{"compound": "CrCoP", "space_group": "Pnma, No. 62", "method": "HSE12", "electronic DOS in a window of about ±0.4 eV centered on the Fermi energy [states/eV per atom]": 0.108, "spin polarization P close to the Fermi level [%]": 34.02, "maximum local spin moment [μB]": 3.001}